Computed values

Within DFT (LDA), substitutional As on the Se site (site 1 of 4) in monoclinic Cd3PbSe4 (Pm, No. 6) (As doping level: 6.25%) is found to have a calculated max. energy gap near EF of 0.232 eV and a calculated HOMO-LUMO gap of 0.000 eV. LaAuAgGe2 (I-4m2) was studied in MS0, where its D(E) averaged from about 0.4 eV below to about 0.4 eV above EF equals 0.260 states/eV per atom. Substitutional In on the Sn site in monoclinic cadmium metastannate (CdSnO3) (P21/m, No. 11) (1 of 6 replaced) was studied in DFT (r2SCAN), where its total spin magnetic moment of the cell equals 1 μB and its maximum site-projected spin moment equals 0.190 μB. Within HSE06+D3, Sn substituting for Si in SiSe2 (Ibam) (10% Sn) is found to have a calculated max. energy gap near EF of 2.702 eV and a calculated HOMO-LUMO gap of 2.702 eV. In the lab, undoped SiSe2 (phase not stated) shows a band gap of 2.4 eV. Within BEEF-vdW, orthorhombic AuRbK2Br2 (Imm2, No. 44) is found to have a mixing enthalpy with respect to Immm Rb3AuBr2 and Immm K3AuBr2 of 3.701 meV/atom. Within DFT-PBEsol, the (100) surface of V3Ru5 (Pbam) (7.8 Å film) is found to have a D(E) averaged from about 0.2 eV below to about 0.2 eV above EF of 0.921 states/eV per atom. Neutral U on the Ru site in tetragonal Ga5RuU (P4/mmm, No. 123) (28-atom supercell, elemental reference states) was studied in DFT-PBEsol (remark: doubtful), where its energy of formation equals 4.3 eV. Within AM05, hexagonal BiInMg14 (P-6m2, No. 187) is found to have a D(E) averaged from about 0.4 eV below to about 0.4 eV above EF of 0.432 states/eV per atom. A neutral B interstitial in Mg2YAg (Cmcm) (32-atom cell, from the pure elements) was studied in r²SCAN+SOC (remark: doubtful: it includes the strain energy of another functional's geometry), where its energy of formation equals 1.0 eV. Substitutional Ge on the In site in hexagonal In3Ni3Mg2 (P63/mcm, No. 193) (1 of 12 replaced) was studied in hybrid DFT (HSE06) (remark: doubtful: it includes the strain energy of another functional's geometry), where its substitution energy E_sub equals 0.0 eV. tetragonal Ag2AuSiSe4 (I-42m, No. 121) was studied in SG4, where its D(E) averaged from about 0.4 eV below to about 0.4 eV above EF equals 0.473 states/eV per atom. Within hybrid DFT (HSE06), substitutional Ga on the Mg site in rhombohedral magnesium cyanamide (MgCN2) (R-3m, No. 166) (Ga doping level: 25%) is found to have a calculated max. energy gap near EF of 2.009 eV and a calculated HOMO-LUMO gap of 0.000 eV.